Simulation summary

The tin-tin pair (Sn_{Hf}–Sn_{Hf}) in monoclinic hafnium oxide (space group #14) (charge -1, spin 1/2, about C1 symmetry, nucleus: Sn with 6 O at 2.06 to 2.43 Å, part of the defect and with the most spin) was studied in DFT-HSE06 (remark: this charge is never the stable one), where its net spin on the atom (in its Voronoi cell) equals 0.407 electrons, its net s spin on the atom (in its PAW sphere) equals 0.515 electrons, its net p spin on the atom (in its PAW sphere) equals 0.046 electrons, its net d spin on the atom (in its PAW sphere) equals -0.003 electrons and its net f spin on the atom (in its PAW sphere) equals 0.002 electrons.
Interstitial silicon (Siᵢ) in 3C-silicon carbide (space group #216) (3C polytype, charge +2, spin 1, about C3v symmetry, nucleus: C with 4 Si at 1.87 to 1.91 Å, 4.74 Å from the atom with the most spin, mean of 6 alike) was studied in r2SCAN on HSE06 geometries (remark: the ground state is unsure; the cell is far too small for this state), where its net spin on the atom (in its Voronoi cell) equals 0.006 electrons.
The titanium-oxygen pair (Ti_{Zr}–Oᵢ) in monoclinic zirconia (space group #14) (charge -1, spin 1/2, about C1 symmetry, nucleus: Zr with 7 O at 2.06 to 2.28 Å, 3.2 Å from the atom with the most spin) was studied in DFT-HSE06 (remark: this charge is never the stable one), where its net spin on the atom (in its Voronoi cell) equals -0.007 electrons, its net s spin on the atom (in its PAW sphere) equals -0.001 electrons and its net d spin on the atom (in its PAW sphere) equals -0.005 electrons.